DFT results

monoclinic HfO$_{2}$, interstitial F next to a Ba-for-Hf substitution, charge 0, spin 1/2, about C1 symmetry, nucleus: O with 1 O at 1.45 Å, 2 Hf at 2.09 to 2.77 Å and 1 Ba at 2.70 Å, part of the defect, 4.78 Å from the atom with the most spin by PBEsol on HSE06 geometries (remark: a lower, rearranged state exists) -> isotropic ¹⁷O hyperfine coupling a -1.12 MHz, axial ¹⁷O hyperfine coupling b (A∥ = a + 2b) -4.33 MHz, quadrupole coupling eQVzz/h of ¹⁷O -18.8 MHz, net spin on the atom (in its Voronoi cell) 0.025 electrons
alpha-Al$_{2}$O$_{3}$, vanadium-for-Al substitution, charge +1, spin 1/2, about C1 symmetry, nucleus: O with 1 V at 1.80 Å and 3 Al at 1.91 to 2.07 Å, 1.8 Å from the atom with the most spin by HSE -> isotropic ¹⁷O hyperfine coupling a 5.39 MHz, axial ¹⁷O hyperfine coupling b (A∥ = a + 2b) 1.03 MHz, quadrupole coupling eQVzz/h of ¹⁷O 1.80 MHz, field-gradient asymmetry η 0.75, net spin on the atom (in its Voronoi cell) -0.025 electrons, net s spin on the atom (in its PAW sphere) -0.001 electrons
m-ZrO$_{2}$, Ti-for-Zr substitution, charge -1, spin 1/2, about C1 symmetry, nucleus: O with 1 Ti at 2.03 Å and 2 Zr at 2.04 to 2.11 Å, 2.03 Å from the atom with the most spin by r²SCAN on HSE06 geometries (remark: in a test radical the isotropic part was over 25% off the all-electron value) -> isotropic ¹⁷O hyperfine coupling a 2.65 MHz, axial ¹⁷O hyperfine coupling b (A∥ = a + 2b) -1.63 MHz